Task: estimate the HSE06, as a correction to r2SCAN result for the Mg$_3$MoO$_6$ (01$\bar{1}$2) surface (R$\bar{3}$, No. 148).
Answer: ionisation energy by HSE06 6.91 eV and electron affinity by HSE06 3.09 eV

Q: What does r2SCAN+rVV10 give for P$\bar{6}$m2 WC(10$\bar{1}$0) on top of P2$_1$/c TaON(11$\bar{1}$)?
A: The shortest distance across is 1.45 Å and the interface dipole is 0.643 eV.

Q: What does r2SCAN+rVV10 with HSE06 band edges give for Fd-3m YPt2(110) on P-3m1 Er2O2Se(01-11) (remark: this method failed a lab check: a barrier's change between two metals on one substrate; 4f levels left out)?
A: The electron barrier is 1.16 eV and the hole barrier is 1.81 eV.

Q: What does r2SCAN+rVV10 give for WSi$_2$N$_4$ monolayer in contact with Ir(111)?
A: The unrelaxed work of separation is 0.501 J/m², the spacing is 3.27 Å, the work function of the contact is 5.59 eV and the change of vacuum level on adding the sheet is -0.926 eV.

Task: estimate the r2SCAN+rVV10 result for Au(111)/Sc$_2$Si$_2$O$_7$(111).
Answer: spacing 2.39 Å

Task: estimate the r2SCAN+rVV10 result for Fm$\bar{3}$m Cu(111) on top of R$\bar{3}$m KLuS$_2$(10$\bar{1}$4) (remark: this method failed a lab check: work of separation).
Answer: work of separation 0.928 J/m²

Task: estimate the r2SCAN+rVV10 result for Fd$\bar{3}$m ZnAl$_2$O$_4$(100) on top of P4mm BaTiO$_3$(100).
Answer: work of separation 2.28 J/m², shortest distance across 1.76 Å and interface dipole -0.0650 eV

Q: What does r2SCAN give for CuNbTe$_2$ (P2$_1$/m, No. 11) (remark: the crystal is unstable)?
A: The energy given off on taking up solid Mg is 1.68 eV per Mg atom.

Q: What does r2SCAN+rVV10 give for C2/c Ta$_2$O$_5$(100) on top of Cm ScAl$_3$N$_4$(010) [wurtzite (11-20)]?
A: The work of separation is 2.73 J/m², the shortest distance across is 1.86 Å and the interface dipole is 2.05 eV.

Task: estimate the r2SCAN+rVV10 result for Pm$\bar{3}$m Ti$_3$AlC(110) on top of Fd$\bar{3}$m HfMo$_2$(110).
Answer: work of separation 5.22 J/m², shortest distance across 2.61 Å and contact potential -0.511 eV

Task: estimate the G0W0 from r2SCAN result for In$_2$O$_7$Si$_2$ (P2$_1$/c, No. 14).
Answer: computed band gap by G0W0 5.73 eV

Q: What does r2SCAN+rVV10 with HSE06 band edges give for Rh(001) on HfO2(210) (polar orthorhombic hafnia structure)?
A: The electron barrier is 2.84 eV.

Task: estimate the r2SCAN+rVV10 with HSE06 band edges result for Fm-3m LaBi(100) on P213 RuGe(100) (remark: this method failed a lab check: a barrier's change between two metals on one substrate).
Answer: electron barrier 0.344 eV and hole barrier 0.206 eV

Task: estimate the r2SCAN+rVV10 result for Fm-3m Ir(110) on Pnma SrTa2O6(100) (remark: this method failed a lab check: work of separation).
Answer: work of separation 1.59 J/m²

Q: What does r2SCAN+rVV10 give for F$\bar{4}$3m BAs(110) on top of Fd$\bar{3}$m Si(111)?
A: The shortest distance across is 2.05 Å.

Q: What does r2SCAN+rVV10 give for P6$_3$/mmc Ti$_3$AlC$_2$(0001) on top of C2/m CuAl(10$\bar{1}$)?
A: The work of separation is 3.63 J/m², the shortest distance across is 2.52 Å and the contact potential is 0.325 eV.

Task: estimate the r2SCAN+rVV10 with HSE06 band edges result for F-43m SiGe(110) on R-3m NaInS2(10-14), fit 2.
Answer: valence offset (film less substrate) 2.54 eV and conduction offset (film less substrate) 0.749 eV

Q: What does r2SCAN+rVV10 give for Fm$\bar{3}$m Al(110) on top of P4/nmm LaCuOSe(100), fit 4?
A: The shortest distance across is 1.80 Å and the interface dipole is 1.31 eV.

Task: estimate the r2SCAN with HSE06 band edges result for SbTa on amorphous ZrO2 (remark: a learned potential made the glass; doubtful).
Answer: hole barrier 3.41 eV

Q: What does r2SCAN+rVV10 give for Ag(111)/Al-terminated Nb$_2$AlC(0001)?
A: The work of separation is 2.60 J/m², the work of adhesion (at most twice the metal's surface energy) is 2.48 J/m², the contact angle is 0 degrees and the spacing is 2.28 Å.

Task: estimate the r2SCAN+rVV10 result for In(101)/LiNbO$_3$(11$\bar{2}$0) (remark: this method failed a lab check: a work of adhesion's change between two substrates).
Answer: work of separation 0.480 J/m², work of adhesion (at most twice the metal's surface energy) 0.484 J/m² and contact angle 93.7 degrees

Q: What does r2SCAN+rVV10 give for P4$_2$/nmc ZrO$_2$(101) on top of P$\bar{3}$m1 PtS$_2$(0001)?
A: The work of separation is 0.633 J/m², the shortest distance across is 2.87 Å and the interface dipole is 0.470 eV.

Task: estimate the r2SCAN+rVV10 result for BL SiTe$_2$.
Answer: normal stiffness 46.3 GPa/nm, shear stiffness 12.2 GPa/nm and gap between the layers' outermost nuclei 3.55 Å

Q: What does r2SCAN+rVV10 with HSE06 band edges give for a film of P$\bar{3}$m1 La$_2$O$_3$(0001) on Pa$\bar{3}$ SrN$_2$O$_6$(111)?
A: The valence offset (film less substrate) is 2.12 eV and the conduction offset (film less substrate) is 1.61 eV.

Task: estimate the r2SCAN+rVV10 result for R-3m RbTmS2(0001) on Fm-3m CaF2(111).
Answer: work of separation 0.166 J/m², shortest distance across 3.32 Å and interface dipole -0.138 eV

Q: What does r2SCAN+rVV10 give for Fd$\bar{3}$m C(111) on top of P6$_3$/mmc MoSe$_2$(0001)?
A: The shortest distance across is 2.21 Å.

Task: estimate the r2SCAN result for TiAl on top of Si(110).
Answer: interface energy 0.192 J/m²

Task: estimate the r2SCAN+rVV10 result for Pm$\bar{3}$m TiRe(110) on top of P$\bar{4}$3m Cu$_3$VSe$_4$(110) (remark: this method failed a lab check: work of separation).
Answer: work of separation 3.07 J/m²

Task: estimate the r2SCAN result for O$_8$SiZr$_3$ (I$\bar{4}$2m, No. 121).
Answer: mass that the first step takes up as Al 16.7 %

Q: What does r2SCAN+rVV10 with HSE06 band edges give for Fd-3m Si(110) on R-3m CuRhO2(10-14), fit 2?
A: The valence offset (film less substrate) is 0.746 eV and the conduction offset (film less substrate) is -0.430 eV.

Q: What does r2SCAN+rVV10 give for I-43d Bi4Ge3O12(110) on R-3c LaAlO3(10-14), fit 2?
A: The work of separation is 1.32 J/m², the shortest distance across is 1.85 Å and the interface dipole is -1.01 eV.

Task: estimate the r2SCAN+rVV10 result for AsBi$_3$Ga$_4$ (P$\bar{4}$3m, No. 215).
Answer: formation energy -0.06 eV/atom